{"formula": "a P vacancy near the interface of Al2O3 on In-terminated InP(001)", "case": "1.9 Å into the InP from interface 2, the lower cation-terminated (001) face of InP against Al2O3, at a site bonded to 4 In", "xc": "HISS", "remark": "one site in one model; a metastable level in HSE06; the defect moves or rebonds away from this site; includes a wider rearrangement of the stack; the same calculation in HSE06 missed its lab check", "transition level above valence band of InP (+3/+2) [eV]": 1.31, "transition level above valence band of InP (+2/+1) [eV]": 1.29}